Task: estimate the PBEsol result for Fe replacing Cu in ZrCuSiP in P4/nmm (1 in every 8 substituted) (remark: doubtful).
Answer: substitution energy 0.0 eV

Task: estimate the LDA result for Ir substituting for Bi in Bi2Ge3O9 in P63/m (1 in 4) (remark: doubtful: it includes the strain energy of another functional's geometry).
Answer: substitution energy 4.8 eV